DFT results

Ag2 Au1 Sn4 (#12), (001) in-plane biaxial strain of +3%, no out-of-plane cell relaxation by HSE12s => theoretical E_gap 0.0 eV
Mg1 Sr1 (#221) by GW (G0W0 from PBE) => DOS near EF (about ±0.2 eV) 0.962 states/eV per atom, mean Fermi velocity ⟨vF⟩ 4.806 10⁵ m/s
Au4 Ca2 Ga1 Ge3 (#115) by PBEsol => theoretical E_gap 0.0 eV
Al1 Ga7 Se6 Te2 (#156), under uniaxial strain of +2% in the [1-100] direction by AK13 => electron band mass 0.59 m_0
Cd6SSe2Te3 (Pmm2) by Stillinger-Weber (force field) (remark: without LO-TO splitting) => highest phonon wavenumber at q = 0 (without LO–TO splitting) 350 cm^-1
Ba4CuAgAu2O8 (I4/mmm) by SOGGA => DOS near EF (about ±0.4 eV) 0.730 states/eV per atom
Ba2 Ge1 Mg6 Si2 (#44) by PBEsol => average volume per atom 25 Å^3/atom
wurtz-stannite MgCu2SiSe4, [010] axis strained by +1%, remaining dimensions unchanged by r2SCAN => theoretical E_gap 1.3 eV